First-principles data

1. Mo(NtBu)2(NMe2)2 adsorbed on Ru(0001), with a full layer of H in fcc hollows, coverage 0.63 per nm², intact: vdW-DF2 (remark: not checked against measurements; at best metastable, as a reacted form is lower in r2SCAN+rVV10) adsorption energy (negative if bound) -0.80 eV
2. HNEtMe adsorbed on Si0.5Ge0.5(100)-(2×1), with one H on each dimer atom, coverage 0.82 per nm², intact: ωB97M-V//r2SCAN+rVV10 (remark: not checked against measurements; one random arrangement of the alloy) adsorption energy (negative if bound) -0.42 eV
3. H2O adsorbed on fluorinated rutile GeO2(110), with 5.6 terminal F and 5.6 bridging F per nm², coverage 0.93 per nm², intact: rev-vdW-DF2//r2SCAN+rVV10 (remark: not checked against measurements; depends on the slab's thickness) adsorption energy (negative if bound) -0.28 eV
4. CH3CH2CH3 adsorption on Ru/Si-terminated CsCl-type RuSi(110): r2SCAN+rVV10//rev-vdW-DF2 (remark: the same calculation in rev-vdW-DF2 missed its lab check) adsorption energy (negative if bound) -0.43 eV, formation energy (against CH4(g) and H2(g)) 1.08 eV
5. trimethyl(pyrrolidino)silane adsorbed on β-Si3N4(0001) with 6.0 F and 6.0 NH per nm², coverage 0.67 per nm², intact: rev-vdW-DF2//r2SCAN+rVV10 (remark: not checked against measurements) adsorption energy (negative if bound) -0.48 eV
6. Pt(MeCp)Me3 adsorbed on fluorinated wurtzite ZnO(10-10), with 11.9 F per nm², coverage 0.75 per nm², intact: HSE06-D3//r2SCAN+rVV10 (remark: not checked against measurements; the surface is metastable, as it has a lower form; a bond of the surface opens) adsorption energy (negative if bound) -0.95 eV
7. BF3 adsorption complex on OH-covered amorphous SiO2, with 4.1 OH groups/nm², coverage 0.69 per nm², intact: HSE06-D3//r2SCAN+rVV10 (remark: the same calculation in r2SCAN+rVV10 missed its lab check; one small patch, and a learned potential made the glass; the surface is metastable, as it has a lower form; at best metastable, as a reacted form is lower in r2SCAN+rVV10) adsorption energy (negative if bound) -0.72 eV
8. adsorption system of HBr on hydroxylated ZrO2(-111) (monoclinic phase), 4.5 bridging OH nm^-2, coverage 0.75 per nm², intact: RPA+rSE@PBEsol//r2SCAN+rVV10 (remark: not checked against measurements; at best metastable, as a reacted form is lower in r2SCAN+rVV10) adsorption energy (negative if bound) -0.44 eV
9. MoCl5 adsorbed on hydroxylated rutile SnO2(110), with 4.7 terminal OH and 4.7 bridging OH per nm², coverage 0.78 per nm², intact: r2SCAN+rVV10 (remark: not checked against measurements; depends on the slab's thickness) adsorption energy (negative if bound) -1.27 eV
10. SiH3(NiPr2) adsorbed on bare θ-TaN(0001), ending in Ta, coverage 1.12 per nm², intact: r2SCAN+rVV10 (remark: this method missed its lab check; the surface is metastable, as it has a lower form; at best metastable, as a reacted form is lower in r2SCAN+rVV10) adsorption energy (negative if bound) -3.73 eV
11. RuCp2 adsorbed on amorphous HfO2 with 6.7 F per nm², coverage 0.84 per nm², intact: ωB97M-V//r2SCAN+rVV10 (remark: not checked against measurements; one small patch, and a learned potential made the glass; the surface is metastable, as it has a lower form) adsorption energy (negative if bound) -1.19 eV
12. Si(OEt)4 adsorbed on bare β-Ga2O3(010), coverage 0.73 per nm², intact: r2SCAN+rVV10 (remark: not checked against measurements; the surface is metastable, as it has a lower form; a bond of the surface opens) adsorption energy (negative if bound) -3.67 eV
13. CH3CHO(ads) on Co(0001): rev-vdW-DF2 (remark: this method missed its lab check) adsorption energy (negative if bound) -0.97 eV, formation energy (against CH4(g), H2O(g) and H2(g)) 1.58 eV
14. CH3Cl adsorbed on Mo(110): RPBE//rev-vdW-DF2 (remark: the same calculation in rev-vdW-DF2 missed its lab check) adsorption energy (negative if bound) -0.01 eV, formation energy (against CH4(g), HCl(g) and H2(g)) 0.93 eV
15. WF6 on fluorinated alpha-Al2O3(0001) with 15.3 bridge-bonded F per nm², coverage 0.73 per nm², intact: rev-vdW-DF2//r2SCAN+rVV10 (remark: not checked against measurements) adsorption energy (negative if bound) -0.19 eV
16. NO(ads) on Cu(111): RPBE//rev-vdW-DF2 (remark: the same calculation in rev-vdW-DF2 missed its lab check) adsorption energy (negative if bound) -0.66 eV, formation energy (against NH3(g), H2O(g) and H2(g)) 3.44 eV